La₃PdSb₂ (space group Pnma) / r2SCAN meta-GGA / ρ: 7.05 g/cc / decomposition energy ΔEd (compound minus competing phases): 99 meV/atom / E_coh: 4.70 eV/atom / total DOS at the Fermi energy: 0.73 per eV per atom
GeHf₂Sb₃ (space group P4̄m2) / r2SCAN+rVV10 / elongation of the equilibrium crystal shape: 1 / flatness of the crystal's equilibrium form: 1.06 / percentage area of the main crystallographic form in the equilibrium habit: 34 % / average surface energy γ_avg of the Wulff particle: 1.176 J/m^2 / 5 nm particle formation energy: -0.319 eV/atom / sphericity (Wulff construction): 0.95
MnN₂O₆ (space group Pa3̄) / r2SCAN+rVV10 / ρ: 2.73 g/cc / decomposition energy ΔEd (compound minus competing phases): 115 meV/atom / E_coh: 4.08 eV/atom [observed: MnN2O6 (orthorhombic): density = 2.2 g/cm³ (298 K)]
Nb2C (space group Pnma), (201) surface / r2SCAN meta-GGA / workfunction: 3.84 eV
Y2BiO (space group P4/nmm), (110) surface / r2SCAN+rVV10 / workfunction: 2.78 eV
Pd₄RuTi₃ (space group P4/mmm) / r2SCAN meta-GGA / computed band-gap energy: 0.00 eV
Ca₃CdO₄ (space group Cmmm) / r2SCAN meta-GGA / magnetization M: 0.00 μB per atom
AgBaIn₃ (space group I4mm) / r2SCAN meta-GGA / cell volume per atom: 28.3 Å³/atom